DFT-r2SCAN run on gallium at the coincidence-lattice interface of copper (111) with the titanium-terminated (111) face of TiN, ground-state interstitial site, one solute per 0.66 nm² of interface, 4:3 surface-cell match, rotation angle 30°, TiN under -2.4% and -2.4% in-plane strain (remark: not checked against measurements; an idealized interface, with no sites tried inside the TiN) finished: solute segregation energy, referenced to a substitutional site in bulk Cu (negative values favour segregation) = 0.72 eV
DFT-r2SCAN run on Cu(P) Σ11 (332)/[1-10] symmetric tilt grain boundary, fcc Cu host with P at the boundary, segregation site: most compressed Cu, boundary area per solute atom = 1.20 nm² (remark: this method missed its lab check) finished: solute segregation energy, referenced to a substitutional site in bulk Cu (negative values favour segregation) = 0.02 eV
DFT-PBEsol run on gold at the coincidence-lattice interface of copper (111) with the tantalum-terminated (0001) face of WC-type TaN, areal solute density 1/0.66 nm⁻², commensurate 4:3 surface cells, θ = 30°, ε(TaN) = -0.6%, -0.6% (remark: not checked against measurements; an idealized interface, with no sites tried inside the TaN) finished: impurity segregation energy from substitutional solution in bulk copper, energetically most favourable site (negative if bound) = -0.07 eV